Ti2AlSi (space group P4/mmm) | N12 | Debye temperature ΘD from the average sound velocity 623.0 K
CrB3 (space group R-3m), on the lattice of ReB3 | HSE06 | computed band gap Eg 0.0 eV
Ga4 N1 P3 (space group #160) | PBEsol | lowest ω_opt(Γ) (< 0 if imaginary) 63.52 cm⁻¹
Cs1 H2 K1 S2 (space group #6) | HISS | computed band gap Eg 4.6 eV
In4NAs3 (space group Amm2), -1.5% biaxial strain in the (001) plane | PBEsol (remark: without LO-TO splitting) | highest phonon wavenumber at q = 0 (without LO–TO splitting) 436 cm⁻¹
As1 Li2 Ni4 P3 (space group #38) | PBEsol | mean atomic volume 13 Å³ per atom
SiC (silicon carbide) (space group #187), +1% uniaxial strain along [11-20], other dimensions held | LDA | computed direct band gap 1.760 eV [lab value: unstrained SiC (3C, F-43m): smallest direct gap 6.0 eV (298 K)]
Hf2ZrPtSe7Te (space group Pm) | SG4 (remark: doubtful: it includes the strain energy of another functional's geometry) | ΔE_mix vs. Pm Hf2Zr2Se7Te and Pm Hf2Pt2Se7Te 24.88 meV/atom